- Ge2PtS6 (space group C2/m): r2SCAN+rVV10 formation enthalpy -0.5 eV atom⁻¹
- pyrochlore Sc2Si2O7 (space group Fd-3m), -3% biaxial strain in the (111) plane, other dimensions held: r2SCAN+D3(BJ)-ATM lowest zone-center optical phonon frequency (negative if imaginary) 81.83 1/cm, ⟨ε<sub>∞</sub>⟩ 4.067, long-wavelength index of refraction (isotropic average) 2.017, birefringence (n<sub>e</sub> − n<sub>o</sub>) 0.004 [experiment: unstrained Sc2Si2O7 (thortveitite, C2/m): refractive index 1.809 (single crystal, at 589 nm, greatest principal value)]
- Al<sub>2</sub>BN<sub>2</sub>P (space group Imm2, orthorhombic): SCAN (remark: doubtful: it includes the strain energy of another functional's geometry) formation enthalpy -1.0 eV atom⁻¹
- scandium indium oxide (ScInO<sub>3</sub>) (space group Pmn2<sub>1</sub>, orthorhombic): hybrid DFT (HSE06) (remark: doubtful) directionally averaged hole effective mass (harmonic mean) 1.780 m_0
- CaZrO3 (space group R-3c): evGW@r2SCAN calculated minimum direct band gap 6.330 eV
- Sr2SnO4 (space group Cmce): r2SCAN+D3(BJ) V/N 15 Å^3/atom
- In5Al3N8 (space group Cm): DFT-PBEsol formation enthalpy -0.5 eV atom⁻¹
- In<sub>2</sub>AlNSb<sub>2</sub> (space group P3m1, trigonal), at 4 GPa: r2SCAN-L calculated band gap 0.0 eV